Calculated properties

crystal & space group & system & method & remark & result \\
\hline
Ga7AlAs8 & F-43m & interstitial Cu, an ordered alloy & r²SCAN with HSE06 band edges & a lower state may be missing; a charge may not be stable; a further charge may be stable & most positive thermodynamically stable charge state 1 e \\
Al7GaN8 & Cm, no. 8 & Re at the Al position, an ordered alloy, on the 4b site with 4 N neighbours at a mean 1.89 Å & r²SCAN with HSE06 band edges & a charge may not be stable & most positive thermodynamically stable charge state 4 e \\
ZnMgSe2 & P-4m2, no. 115 & N at an interstitial site, an ordered alloy & HSE06 & a lower state may be missing; this method missed its lab check & most positive thermodynamically stable charge state 1 e; lowest value of q among the stable charge states -1 e \\
zincblende BN & - & Ar at an interstitial site & HSE06 & the carriers may be the host's own; a lower state may be missing; this method missed its lab check & most positive thermodynamically stable charge state 2 e; lowest value of q among the stable charge states -2 e \\
Si2CN4 & Aea2, no. 41 & Fe at the C position & r²SCAN with HSE06 band edges & this method missed its lab check & most positive thermodynamically stable charge state 1 e \\
CdMg3Te4 & P-43m, no. 215 & La at the Cd position, an ordered alloy & r²SCAN+rVV10 with HSE06 band edges & a further charge may be stable; this method missed its lab check & most positive thermodynamically stable charge state 1 e; lowest value of q among the stable charge states 0.00 e \\
yttrium aluminum garnet (Al5Y3O12) & - & Br at the O position & DD-RSH-CAM & a further charge may be stable; a lower state may be missing; the carriers may be the host's own; a charge may not be stable; this method missed its lab check & most positive thermodynamically stable charge state 5 e; lowest value of q among the stable charge states -1 e \\
orthorhombic Sb2Se3 & Pnma & interstitial Al & r²SCAN+rVV10 with HSE06 band edges & a lower state may be missing; a further charge may be stable & most positive thermodynamically stable charge state 3 e; lowest value of q among the stable charge states 1 e \\